DFT results

* AuC4N3 (Ima2): HSE06+BSE EB of the lowest-lying direct exciton 1.464 eV, lowest bright exciton energy 3.333 eV
* PbMg2H6 (P4/mmm, No. 123): HSE06+BSE EB of the lowest-lying direct exciton 0.362 eV, lowest bright exciton energy 3.325 eV, refractive index at 589 nm including excitonic effects 2.672
* NaAgF6 (R-3, No. 148): G0W0+BSE EB of the lowest-lying direct exciton 3.799 eV, lowest bright exciton energy 4.201 eV
* AlInSi2O7 (C2, No. 5): HSE06+BSE EB of the lowest-lying direct exciton 0.562 eV, lowest bright exciton energy 4.983 eV, refractive index at 589 nm including excitonic effects 1.825